crystal	system	method	remark	maximum pinhole diameter after loss of the most weakly bound molecule [angstrom]	A_vdW/A_surface, with A_vdW the area covered by the molecules' van der Waals spheres	largest gap diameter [angstrom]	⟨z_top⟩ of the adsorbed molecules relative to the surface [angstrom]
pristine NiAl(110)	full inhibitor layer of butanethiol (bound by BuSH → C4H9S* + ½ H2), 0.92 nm² cell, 6.5 molecules per nm²	r2SCAN+rVV10	-	1.6	1	0.0	7.5
amorphous Al2O3 with 7.2 OH/nm²	full inhibitor layer of trimethoxy(phenyl)silane (bound by SiPh(OMe)3 + H* → SiC8H11O2* + CH4O), 1.11 nm² cell, 1.8 molecules per nm²	r2SCAN+rVV10	one patch of a glass that a learned potential made; sensitive to the site; the full layer is bonded otherwise than a lone molecule; the slab has a lower form	5.1	0.85	2.3	4.2
bare Rh(111) slab	full inhibitor layer of (dimethylamino)trimethylsilane (bound by SiMe3(NMe2) → SiC5H14N* + ½ H2), 0.99 nm² cell, 2.0 molecules per nm²	r2SCAN+rVV10	-	4.9	0.81	3.1	5.4
Si0.5Ge0.5(100) whose mixed Si-Ge dimers bear OH on Si and H on Ge, on alternating sides of the row	full inhibitor layer of (dimethylamino)trimethylsilane (bound by SiMe3(NMe2) + H* → SiC3H9* + C2H7N), 1.22 nm² cell, 3.3 molecules per nm²	r2SCAN+rVV10	-	4.2	0.88	1.4	3.6